First-principles data

Zn₃Hg₁₂Cd₆Te₁₉I₂ (#8), short dopant–dopant distance by DFT-HSE06 (remark: doubtful: it includes the strain energy of another functional's geometry) => energy of the pair relative to the two isolated defects 0.160 eV
Al₅Cu₇Zr (#8), Zn on the Al site (next to 5 Al, 8 Cu and 1 Zr), 1 in every 10 substituted by DFT (LDA) => DOS within ~0.4 eV of EF 0.315 states/eV per atom
Au₄Ni (#87) by MACE-MPA-0 (machine-learned potential) => E_form 0.07 eV per atom
Al₄In₂P₅Sb (#8), neutral H interstitial, cell size N_atoms = 36 by DFT-r2SCAN => greatest distance moved by any host atom 0.470 angstrom
Rb4KNaSb2 (P-6m2), As substituting for Sb (next to 3 K and 8 Rb), 1 in 8 by DFT-r2SCAN => unit-cell edge length a 5.932 angstrom, unit cell dimension c 11.43 angstrom, doped-site bond distance d_avg, averaged over the 11 nearest neighbours 3.704 angstrom, volume change per atom -1.858 %
Rh5NiAl4 (P4/mmm), neutral Al vacancy (8-fold site), 40-atom cell by PBEsol+DMFT => maximum long-time d-shell magnetic moment in the paramagnetic phase 0.661 Bohr magnetons, largest instantaneous d-shell moment m_inst 1.176 Bohr magnetons
SnLaMg (#157), neutral Sn self-interstitial, 27-atom host supercell, chemical potentials taken from the elemental phases by DFT-r2SCAN => energy of formation 1.10 eV
Ga₂Au₂Sb (#194), (0001) slab, film 12.8 angstroms in thickness by DFT-r2SCAN => E_surf 0.65 J/m^2
In₂AgNb (#123), Mg on the Ag site, 1 in every 8 substituted by DFT-PBEsol => DOS within ~0.4 eV of EF 0.459 states/eV per atom
CaPtP (P-6m2), (11-20) surface, 4.0 Å film by v2-sregTM => calculated E_gap 0.00 eV
SnSi3Ge4 (Fmm2), neutral Sn-on-Ge antisite (site 4 of 4), 32-atom cell, from the pure elements by DFT (LDA) => energy of formation 0.44 eV
Ca3Pt2Rh2Ge4 (Immm), neutral Pt vacancy, 33-atom cell by DFT-r2SCAN => mean outward NN displacement Δr around the defect -0.028 angstrom, greatest distance moved by any host atom 0.053 angstrom
SrNb6Sn6 (P6/mmm), neutral Sr-on-Sn antisite (site 3 of 3), 26-atom cell by DFT-PBEsol => DOS within ~0.4 eV of EF 0.573 states/eV per atom
InAl2Sb3 (Cc), (010) surface, 20.0 Å film by DFT-HSE06 => E_surf 0.53 J/m^2
LaPtSb (P63mc) by DFT-PBEsol => DOS within ~0.4 eV of EF 0.373 states/eV per atom
Al₅GaAs₃Sb₃ (#25), Si on the Sb site (site 1 of 3), 1 in every 6 substituted by DFT-r2SCAN => unit-cell edge length a 4.145 angstrom, cell length b 4.127 angstrom, unit cell dimension c 17.81 angstrom, doped-site bond distance d_avg, averaged over the 4 nearest neighbours 2.449 angstrom, volume change per atom -2.149 %